formula & space group & system & theory & remark & surface energy γ [J m⁻²] \\
\hline
SrCa2Zn3 & P4/mmm & (110) surface, 10.4 Å film & HSE06 & doubtful: it includes the strain energy of another functional's geometry & 0.62 \\
Sc3Sn & Pm-3m & (111) surface, 7.7 Å film & PET-OMAD-S (machine-learned potential) & - & 1.19 \\
(110) GaO surface & Imm2 & t_film = 8.6 Å & r2SCAN+rVV10 & doubtful: it includes the strain energy of another functional's geometry & 2.22 \\
Mn3Fe & I4/mmm & (100) surface, 5.2 Å film & PBEsol & doubtful & 3.47 \\
(11-20) SrAgBi surface & P63mc & t_film = 4.9 Å & MACE-MPA-0 (machine-learned potential) & doubtful & 0.56 \\
(11-20) Zn2STe surface & R3m & t_film = 8.1 Å & SCAN & doubtful: it includes the strain energy of another functional's geometry & 0.27 \\
(001) NiCu3 surface & Pmmn & t_film = 17.2 Å & BEEF-vdW & doubtful: it includes the strain energy of another functional's geometry & 1.43 \\
RuSeTe & P213 & (001) surface, 9.2 Å film & HSE06 & - & 0.99 \\
Ir4Rh & I4/m & (110) surface, 8.5 Å film & PET-OMAD-S (machine-learned potential) & - & 3.41 \\
LaIr2GeP & P4/nmm & (100) surface, 6.2 Å film & PET-OMat-S (machine-learned potential) & - & 1.00 \\
(010) RuRh2Co2Al5 surface & Cm & t_film = 8.2 Å & r2SCAN & - & 2.42 \\
(10-11) MgHfO3 surface & R-3 & t_film = 4.4 Å & r2SCAN & - & 0.97 \\
(110) Mg4La2PtAg surface & Amm2 & t_film = 9.7 Å & HSE06 & doubtful: it includes the strain energy of another functional's geometry & 1.13 \\
ScHfAg & Pnma & (001) surface, 12.1 Å film & PBEsol & - & 2.20 \\
(100) CdHg2Zn2Se5 surface & Imm2 & t_film = 4.2 Å & vdW-DF2 & doubtful: it includes the strain energy of another functional's geometry & 0.33 \\
(010) In2PAs surface & Pmc21 & t_film = 21.9 Å & r2SCAN & - & 0.52 \\
(110) Ti2CrRh surface & P4/mmm & t_film = 8.5 Å & LDA & doubtful & 2.81 \\
(10-10) CoAl5 surface & P-3m1 & t_film = 7.3 Å & r2SCAN & - & 1.17 \\
Nb5Mo & P4/mmm & (110) surface, 6.9 Å film & MACE-MPA-0 (machine-learned potential) & - & 2.20 \\
(11-20) SrPdGa2 surface & R-3m & t_film = 4.3 Å & PBEsol & - & 0.96 \\
Sc4Pt2AuAg & R-3m & (11-20) surface, 9.3 Å film & PBEsol & - & 1.29 \\
(110) ZrV4Ru5 surface & P4/mmm & t_film = 6.3 Å & GAM & doubtful: it includes the strain energy of another functional's geometry & 2.71 \\
TiV5 & Cmmm & (100) surface, 10.8 Å film & PBEsol & - & 2.50 \\
(100) MgAgCu2 surface & I-4m2 & t_film = 7.7 Å & PBEsol & - & 1.29 \\